Computed values

With mTASK, we obtain for CoGe2 (space group P-62m) a density of states within about 0.2 eV of the Fermi energy of 0.427 states/eV per atom and a largest local magnetic moment (spin contribution) of 1.411 μ_B.

Calculations on SbTe2 (space group #12) with GGA-PBEsol yield a density of states within about 0.2 eV of the Fermi energy of 0.428 states/eV per atom.

With HISS, we obtain for BaRu (space group P63/mmc) a density of states within about 0.2 eV of the Fermi energy of 0.892 states/eV per atom and an average Fermi velocity of 5.102 10⁵ m/s.

Calculations on CSi4 (space group #119) with GGA-PBEsol yield a density of states within about 0.2 eV of the Fermi energy of 0.102 states/eV per atom.